Computed values

| Compound | Symmetry | System | Method | Result | experiment |
|---|---|---|---|---|---|
| Al3 Ba3 Ge2 O14 Sb1 | P321 | - | HSE06 | computed minimum direct band gap 5.524 eV | - |
| ScAgSe2 | P-3m1 | - | PBE0 | computed minimum direct band gap 2.881 eV | - |
| ZnCd2HgSe4 | Pmm2 | - | HSE06 | computed minimum direct band gap 1.157 eV | - |
| rutile SnO2 | P42/mnm | -3% uniaxial strain along [110] | HSE06 | computed minimum direct band gap 2.976 eV | unstrained SnO2 (P42/mnm): band gap 3.5 eV (approximate) |
| delafossite silver aluminum oxide | R3̄m | at 6 GPa | GLLB-SC | computed minimum direct band gap 4.241 eV | - |
| Ba2 La1 O6 Ta1 | C2/m | (001) in-plane biaxial strain of -2% | MGGAC | computed minimum direct band gap 4.439 eV | - |
| Ga1 In1 S1 Se2 | Cc | (010) in-plane biaxial strain of -0.5% | HSE06 | computed minimum direct band gap 2.122 eV | - |
| Ge3 N2 O3 | Cmcm | - | PBEsol | computed minimum direct band gap 1.803 eV | - |
| zinc-blende ZnSe | F-43m | -1% biaxial strain in the (110) plane | PBEsol+D3 | computed minimum direct band gap 1.087 eV | unstrained ZnSe (F-43m): band gap 2.82 eV |
| LiAlO2 | I-42d | - | CAM-B3LYP | computed minimum direct band gap 10.50 eV | - |
| Cd1 In2 O6 Si1 | R3 | (0001) in-plane biaxial strain of +1.5% | B3LYP | computed minimum direct band gap 3.459 eV | - |
| NaLi2Sb | Fm-3m | - | vdW-DF-cx | computed minimum direct band gap 1.648 eV | - |
| Ge9 Si7 | P3m1 | uniaxial strain ε = +2.4% along [0001] | HSE06 | computed minimum direct band gap 1.066 eV; strain energy 7.210 meV/atom; tension-positive uniaxial stress 4.395 GPa | - |
| Br4 K1 Pd1 Rb1 | Pmmm | +2.25% shear deformation between [001] and [100] | HSE06 | computed minimum direct band gap 2.637 eV | - |
| Ca2Ta2O7 | Fd-3m | -4.5% uniaxial strain along [111] | r2SCAN+SOC | computed minimum direct band gap 2.646 eV | - |
| aluminium arsenide | - | (110) in-plane biaxial strain of -0.75% | HISS | computed minimum direct band gap 3.404 eV | unstrained AlAs (F-43m): smallest direct gap 3.13 eV (Gamma-Gamma) |
| Ga2 Li2 Se3 Te1 | C2 | - | DD-PBE0 | computed minimum direct band gap 3.102 eV | - |
| Br3 Sr1 | P1̄ | - | evGW0@PBEsol | computed minimum direct band gap 3.911 eV | - |
| B1 Ga2 In1 P4 | R3m | (0001) in-plane biaxial strain of -0.5% | HSE06 | computed minimum direct band gap 0.877 eV; strain energy 0.576 meV/atom; mean in-plane stress (negative in compression) -0.956 GPa | - |
| AlPO4 | P21 | - | PBEsol+D3(BJ) | computed minimum direct band gap 5.616 eV | - |
| Sb3 Y1 Zn3 | P6₃/mmc | - | HSE06 | computed minimum direct band gap 0.683 eV | - |
| Li1 N1 Sn1 | P6₃mc | fixed LiGeN cell | HSE06 | computed minimum direct band gap 1.672 eV | - |
| I2 O6 Rb1 Tl1 | Pm | fixed KRbI₂O₆ cell | r²SCAN | computed minimum direct band gap 2.940 eV | - |
| β-Y2Si2O7 | C2/m | - | revTPSS | computed minimum direct band gap 5.047 eV | - |